DFT results

We ran SevenNet-l3i5 (machine-learned potential) on thorium digermanide (Cmmm) and found that its volume is 23.7 Å³ per atom. When the (100) surface of Hf2Ag (I4/mmm) (4.8 Å film) is calculated with PET-OMat-S (machine-learned potential), the surface energy is 1.78 J m⁻².